bare cubic TaN(100), distorted, surface Ta atom (bonded to 4 N, and to O of the adsorbate; level with the adsorbate-free surface's top heavy atom) beside reacted O3 (split into 3 × O (on Ta)), coverage 0.65 per nm² by r²SCAN+rVV10 (remark: the thin slab distorts; the surface is metastable, as it has a lower form; other products may be lower) => shortest bond length Ta-N 2.05 Å, longest bond length Ta-N 2.33 Å, bond length Ta-O (to the adsorbate) 1.72 Å